Simulation summary

HSE06 on r²SCAN+rVV10 geometries predicts that NaCl-type Al$_{0.75}$Sc$_{0.25}$N with 2.08% Zn and 2.08% Zr substitution on the cation sublattice (relaxed lattice parameters and positions (zero stress), one Al$_{34}$Sc$_{12}$ZrZnN$_{48}$ SQS, no configurational averaging) (remark: this method missed its lab check) has a calculated band gap (counting any defect levels) of 2.69 eV.